GaAl₃N₃P (P3m1) / PET-OMAD-S (machine-learned potential) / elastic stiffness coefficient c44 69.75 GPa / polycrystalline Poisson's ratio ν (Hill average) 0.288 / Vickers hardness (empirical model) 10.91 GPa / longitudinal acoustic velocity (polycrystalline average) 8.153 km/s / transverse sound velocity vt of the polycrystalline aggregate 4.446 km/s / Debye temperature derived from elastic moduli 632.9 K
ScInN₂ (scandium indium nitride) (R-3m) / PET-MAD-S 1.6 (machine-learned potential) / elastic stiffness coefficient c44 89.94 GPa
TaPO₅ (P4/nmm) / DFT (PBE) / elastic stiffness coefficient c44 47.30 GPa / polycrystalline Poisson's ratio ν (Hill average) 0.266 / longitudinal acoustic velocity (polycrystalline average) 6.071 km/s / transverse sound velocity vt of the polycrystalline aggregate 3.426 km/s / Debye temperature derived from elastic moduli 491.6 K
AsP₃ (R-3m) / r2SCAN+D3(BJ) (remark: doubtful: differences from other cells or methods may come from unequal k-meshes, smearings or other settings) / elastic stiffness coefficient c44 65.17 GPa
In₃NPAs (P3m1) / PET-MAD-S 1.6 (machine-learned potential) / elastic stiffness coefficient c44 26.62 GPa / polycrystalline Poisson's ratio ν (Hill average) 0.319 / Vickers hardness (empirical model) 4.619 GPa / longitudinal acoustic velocity (polycrystalline average) 4.527 km/s / transverse sound velocity vt of the polycrystalline aggregate 2.333 km/s / Debye temperature derived from elastic moduli 274.0 K
NiCo2SiGe (P3m1) / PET-OMat-S (machine-learned potential) / elastic stiffness coefficient c44 66.03 GPa / polycrystalline Poisson's ratio ν (Hill average) 0.336 / longitudinal acoustic velocity (polycrystalline average) 6.074 km/s / transverse sound velocity vt of the polycrystalline aggregate 3.016 km/s / Debye temperature derived from elastic moduli 435.6 K
GaAlNP (R3m) / MACE-MPA-0 (machine-learned potential) / elastic stiffness coefficient c44 39.65 GPa
Ga₄AlIn₃Sb₈ (gallium aluminum indium antimonide) (P3m1) / MACE-MPA-0 (machine-learned potential) / elastic stiffness coefficient c44 20.51 GPa / maximum phonon frequency at Γ (simulation cell) 290.8 1/cm / energy of mixing ΔE_mix (reference states: GaAlSb₂ and GaInSb₂, both in space group P3m1) -1.226 meV/atom
RbKGeF₆ (P3m1) / PET-MAD-S 1.6 (machine-learned potential) / elastic stiffness coefficient c44 13.20 GPa / polycrystalline Poisson's ratio ν (Hill average) 0.275 / longitudinal acoustic velocity (polycrystalline average) 3.756 km/s / transverse sound velocity vt of the polycrystalline aggregate 2.094 km/s / Debye temperature derived from elastic moduli 282.6 K
InGaSSe (R3m) / SevenNet-0+D3(BJ) (machine-learned potential) / elastic stiffness coefficient c44 5.47 GPa / polycrystalline Poisson's ratio ν (Hill average) 0.319
InAlS₃ (indium aluminum sulfide) (R32) / PET-MAD-S 1.6 (machine-learned potential) / elastic stiffness coefficient c44 36.76 GPa / polycrystalline Poisson's ratio ν (Hill average) 0.309 / longitudinal acoustic velocity (polycrystalline average) 6.014 km/s / transverse sound velocity vt of the polycrystalline aggregate 3.164 km/s / Debye temperature derived from elastic moduli 390.1 K
Y2ScAlN4 (R-3m) / SevenNet-0 (machine-learned potential) / elastic stiffness coefficient c44 98.20 GPa